HSE gives CuNbO3F (P-1) (remark: without scattering by spins) a κL along a at 300 K (HSE06, BTE) of 7.83 W/m-K, a lattice contribution to the thermal conductivity along b at 300 K (Boltzmann transport, HSE06 hybrid functional) of 5.24 W/m-K, a c-axis lattice thermal conductivity at 300 K from the Boltzmann transport equation with HSE06 of 8.91 W/m-K, an orientation-averaged phonon thermal conductivity at 300 K excluding phonon-isotope scattering (BTE with the HSE06 hybrid functional) of 7.52 W/m-K and a κL along the highest-κL direction (BTE, HSE06, 300 K) of 9.54 W/m-K.
HSE gives CaLaCoNbO6 (Pc) (remark: without scattering by spins) a κL along a at 300 K (HSE06, BTE) of 2.92 W/m-K, a lattice contribution to the thermal conductivity along b at 300 K (Boltzmann transport, HSE06 hybrid functional) of 2.44 W/m-K, a c-axis lattice thermal conductivity at 300 K from the Boltzmann transport equation with HSE06 of 2.86 W/m-K, an orientation-averaged phonon thermal conductivity at 300 K excluding phonon-isotope scattering (BTE with the HSE06 hybrid functional) of 2.75 W/m-K and a κL along the highest-κL direction (BTE, HSE06, 300 K) of 2.93 W/m-K.
HSE gives Sr3InP3 (Pnma) a κL along a at 300 K (HSE06, BTE) of 1.25 W/m-K, a lattice contribution to the thermal conductivity along b at 300 K (Boltzmann transport, HSE06 hybrid functional) of 2.95 W/m-K, a c-axis lattice thermal conductivity at 300 K from the Boltzmann transport equation with HSE06 of 1.51 W/m-K, a Λ at κ_cum/κL = 0.5 (HSE06 phonon BTE, 300 K) of 20.4 nm, an orientation-averaged phonon thermal conductivity at 300 K excluding phonon-isotope scattering (BTE with the HSE06 hybrid functional) of 1.91 W/m-K and a 4-phonon scattering normalised by total scattering for heat-transporting modes at 300 K (phonon Boltzmann equation, HSE06 hybrid DFT) of 7.7 %.
HSE gives LuAgTe2 (P3m1) a κL along a at 300 K (HSE06, BTE) of 1.01 W/m-K, a lattice contribution to the thermal conductivity along b at 300 K (Boltzmann transport, HSE06 hybrid functional) of 1.01 W/m-K, a c-axis lattice thermal conductivity at 300 K from the Boltzmann transport equation with HSE06 of 0.69 W/m-K, a Λ at κ_cum/κL = 0.5 (HSE06 phonon BTE, 300 K) of 38.5 nm, an orientation-averaged phonon thermal conductivity at 300 K excluding phonon-isotope scattering (BTE with the HSE06 hybrid functional) of 0.90 W/m-K and a 4-phonon scattering normalised by total scattering for heat-transporting modes at 300 K (phonon Boltzmann equation, HSE06 hybrid DFT) of 26.6 %.
HSE gives ZnTa2O6 (Pbcn) a κL along a at 300 K (HSE06, BTE) of 3.10 W/m-K, a lattice contribution to the thermal conductivity along b at 300 K (Boltzmann transport, HSE06 hybrid functional) of 2.36 W/m-K, a c-axis lattice thermal conductivity at 300 K from the Boltzmann transport equation with HSE06 of 3.91 W/m-K, a Λ at κ_cum/κL = 0.5 (HSE06 phonon BTE, 300 K) of 19.8 nm, an orientation-averaged phonon thermal conductivity at 300 K excluding phonon-isotope scattering (BTE with the HSE06 hybrid functional) of 3.16 W/m-K and a 4-phonon scattering normalised by total scattering for heat-transporting modes at 300 K (phonon Boltzmann equation, HSE06 hybrid DFT) of 10.4 %.
HSE predicts that InAlO3 (P6_3/mmc) has a κL along a at 300 K (HSE06, BTE) of 28.78 W/m-K, a lattice contribution to the thermal conductivity along b at 300 K (Boltzmann transport, HSE06 hybrid functional) of 28.78 W/m-K, a c-axis lattice thermal conductivity at 300 K from the Boltzmann transport equation with HSE06 of 24.50 W/m-K, a Λ at κ_cum/κL = 0.5 (HSE06 phonon BTE, 300 K) of 93.5 nm, an orientation-averaged phonon thermal conductivity at 300 K excluding phonon-isotope scattering (BTE with the HSE06 hybrid functional) of 27.40 W/m-K and a 4-phonon scattering normalised by total scattering for heat-transporting modes at 300 K (phonon Boltzmann equation, HSE06 hybrid DFT) of 2.6 %.
HSE gives cubic perovskite KUO3 (remark: without scattering by spins) a κL along a at 300 K (HSE06, BTE) of 6.60 W/m-K, a lattice contribution to the thermal conductivity along b at 300 K (Boltzmann transport, HSE06 hybrid functional) of 6.60 W/m-K, a c-axis lattice thermal conductivity at 300 K from the Boltzmann transport equation with HSE06 of 6.60 W/m-K, an orientation-averaged phonon thermal conductivity at 300 K excluding phonon-isotope scattering (BTE with the HSE06 hybrid functional) of 6.62 W/m-K and a κL along the highest-κL direction (BTE, HSE06, 300 K) of 6.60 W/m-K.
HSE predicts that ordered Mg0.2Zn0.8S (P3m1) has a κL along a at 300 K (HSE06, BTE) of 22.50 W/m-K, a lattice contribution to the thermal conductivity along b at 300 K (Boltzmann transport, HSE06 hybrid functional) of 22.50 W/m-K, a c-axis lattice thermal conductivity at 300 K from the Boltzmann transport equation with HSE06 of 12.33 W/m-K, a Λ at κ_cum/κL = 0.5 (HSE06 phonon BTE, 300 K) of 246.3 nm, an orientation-averaged phonon thermal conductivity at 300 K excluding phonon-isotope scattering (BTE with the HSE06 hybrid functional) of 20.00 W/m-K and a 4-phonon scattering normalised by total scattering for heat-transporting modes at 300 K (phonon Boltzmann equation, HSE06 hybrid DFT) of 11.2 %.